DFT results

Within r2SCAN meta-GGA, monoclinic CaRhF6 in C2/m, #12 is found to have a mean Bader charge (Ca) of 1.73 e, a mean Bader charge (Rh) of 2.08 e and a mean Bader charge (F) of -0.63 e.
Within r2SCAN+rVV10, lizardite-1T (Mg3Si2O5(OH)4) is found to have a mean Bader charge (Mg) of 1.76 e, a mean Bader charge (H) of 0.58 e, a mean Bader charge (Si) of 3.33 e and a mean Bader charge (O) of -1.59 e.
trigonal ordered Hf0.25Ti0.75As0.5P0.5 in P3m1, #156 was studied in r2SCAN meta-GGA, where its mean Bader charge (Hf) equals 1.72 e, its mean Bader charge (Ti) equals 1.49 e, its mean Bader charge (As) equals -1.35 e and its mean Bader charge (P) equals -1.74 e.
Ba2CaCuFe2F14 in C2/c was studied in r2SCAN+U, where its mean Bader charge (Ba) equals 1.77 e, its mean Bader charge (Ca) equals 1.70 e, its mean Bader charge (Cu) equals 1.45 e, its mean Bader charge (Fe) equals 2.12 e and its mean Bader charge (F) equals -0.78 e.